DFT results

optB88-vdW//rev-vdW-DF2 run on reaction SiH4* → SiH3* + H* on Si-terminated IrSi(011) (axes b < a < c) precovered with 4.4 PF3 per nm², 1.57 nm² cell (remark: the same calculation in rev-vdW-DF2 missed its lab check on clean surfaces' barriers; the saddle is mainly another motion than the bond's breaking) finished: activation barrier from the adsorbed reactant = 0.21 eV, energy of the transition state relative to the gas-phase reactant = -0.14 eV
rev-vdW-DF2 run on an adatom of Al on free-standing monolayer SnS (puckered) (remark: a further charge may be stable) finished: most stable charge with Fermi level in mid gap = 1 e
r²SCAN run on 4H-SiC [P63mc], Al on Si's site next to a vacancy of Si, on the hexagonal site of Si and the quasi-cubic site of Si, net spin 2 μB at charge -1 and 3 μB at charge -2 (remark: the same atoms are lower as another defect; the spin is unsure; may be a broken-symmetry spin state; the pair isn't bound at some charges; such values missed their lab check) finished: emission width at 0 K (electron capture at charge -1) = 0.31 eV, emission width at 0 K (hole capture at charge -2) = 0.31 eV
r2SCAN+rVV10//rev-vdW-DF2 run on the reaction Cu(C2H5)* → Cu* + C2H5* on Al/Cu-terminated η2-CuAl(001) (axes b < c < a) (remark: the same calculation in rev-vdW-DF2 missed its lab check) finished: activation barrier from the adsorbed reactant = 0.78 eV
r2SCAN molecular dynamics run on adsorbate-free Cu(111), one impact of a neutral 5 eV Cl atom, incident along the normal, on a line that passes 0.71 Å from Cu at the top and 1.90 Å from Cu at the top, slab at 0 K, at the moment of the greatest force on the projectile (remark: the total energy wasn't well conserved; one trajectory, not a mean) finished: kinetic energy of the projectile = 2.31 eV
harmonic transition-state theory on r2SCAN+rVV10//rev-vdW-DF2 run on reaction Ti(N(CH3)2)2Cl2* + Si* → Ti(N(CH3)2)2Cl* + SiCl* on Si/Ti-terminated C54-TiSi2(131) (axes a < b < c) (remark: the same calculation in rev-vdW-DF2 missed its lab check on barriers; the saddle has no imaginary mode on a rigid slab; the barrier may be too low, as DFT didn't follow the whole path) finished: log10 of the forward rate constant in s⁻¹ (200 °C, per site at unit coverages) = -0.8, log10 of the forward rate constant in s⁻¹ (300 °C, per site at unit coverages) = 1.8, log10 of the forward rate constant in s⁻¹ (400 °C, per site at unit coverages) = 3.7, log10 of the backward rate constant in s⁻¹ (300 °C, per site at unit coverages) = 0.9
HSE06 run on HfZrO4 [Pc], C_O-H_i associate, on the O site with 2 Hf + 1 Zr neighbours at a mean 2.11 Å, net spin 1 μB at charge +2 and 0 μB at charge +1, in a metastable form at charge +1 (remark: it has rearranged away from the named sites; one charge is never the lowest (negative U); such values missed their lab check) finished: relaxation energy (charge +2, from the geometry of charge +1) = 1.10 eV, Huang Rhys factor (charge +2, from the geometry of charge +1) = 23, effective phonon energy (charge +2, along the +2/+1 configuration coordinate) = 41 meV, relaxation energy (charge +1, from the geometry of charge +2) = 1.10 eV, Huang Rhys factor (charge +1, from the geometry of charge +2) = 25, effective phonon energy (charge +1, along the +2/+1 configuration coordinate) = 38 meV
LAK on r2SCAN geometries run on non-crystalline In–Ga–Zn oxide with [In]:[Ga]:[Zn] = 3:2:1, Ga atom (bonded to 4 O at 1.81 to 1.89 Å), defect-free, quenched sample 8 (remark: such values missed their lab check; a learned potential made the glass) finished: quadrupole coupling C_Q of ⁷¹Ga = 14.3 MHz